CdPSe2S in C2/m
functional: PET-OMat-S+D3(BJ) (machine-learned potential)
remark: without LO-TO splitting
highest optical phonon frequency at Γ: 541 cm⁻¹

lanthanum gallium telluride (La2GaTe) in Cmcm
functional: SevenNet-l3i5 (machine-learned potential)
remark: without LO-TO splitting
highest optical phonon frequency at Γ: 130 cm⁻¹

Ni-Pt-Bi compound NiPtBi2 in P-3m1
functional: PET-OMat-S (machine-learned potential)
remark: without LO-TO splitting
highest optical phonon frequency at Γ: 195 cm⁻¹

platinum nickel silver oxide (PtNi2Ag3O6) in C2/m
functional: PET-OMat-S (machine-learned potential)
remark: without LO-TO splitting
highest optical phonon frequency at Γ: 596 cm⁻¹

Ni-Cu-Sn compound Ni3CuSn3 in Cm
functional: DFT-PBEsol
remark: without LO-TO splitting
highest optical phonon frequency at Γ: 275 cm⁻¹

Mg4PtCu in I422
functional: DFT-PBEsol
remark: without LO-TO splitting
highest optical phonon frequency at Γ: 277 cm⁻¹

Mg-Au compound Mg5Au3 in I4/mcm
functional: PET-OMat-S (machine-learned potential)
remark: without LO-TO splitting
highest optical phonon frequency at Γ: 412 cm⁻¹

Fe-Ni compound Fe3Ni4 in Immm
functional: EAM (force field)
remark: without LO-TO splitting
highest optical phonon frequency at Γ: 494 cm⁻¹

Mn-Zn-Ga compound Mn5ZnGa4 in P4/mmm
functional: PET-OMat-S (machine-learned potential)
remark: without LO-TO splitting
highest optical phonon frequency at Γ: 251 cm⁻¹

sodium beryllium phosphide (NaBeP) in P-6m2
functional: MACE-MPA-0 (machine-learned potential)
remark: without LO-TO splitting
highest optical phonon frequency at Γ: 583 cm⁻¹

CsHSe in R3m
functional: DFT-r2SCAN
remark: without LO-TO splitting
highest optical phonon frequency at Γ: 2366 cm⁻¹

nickel germanide (Ni3Ge2) in Pmma
functional: DFT-PBEsol
remark: without LO-TO splitting
highest optical phonon frequency at Γ: 334 cm⁻¹

Ag-Zn-Al compound Ag4Zn5Al in P4/mmm
functional: DFT-PBEsol
remark: without LO-TO splitting
highest optical phonon frequency at Γ: 230 cm⁻¹

Ba-Rh compound Ba2Rh in P-3m1
functional: DFT-PBEsol
remark: without LO-TO splitting
highest optical phonon frequency at Γ: 108 cm⁻¹

Tl3In2I5 in C2/m
functional: DFT-PBEsol
remark: without LO-TO splitting
highest optical phonon frequency at Γ: 77 cm⁻¹

SrSiAs2 in I-42d
functional: PET-OMAD-S (machine-learned potential)
remark: without LO-TO splitting
highest optical phonon frequency at Γ: 402 cm⁻¹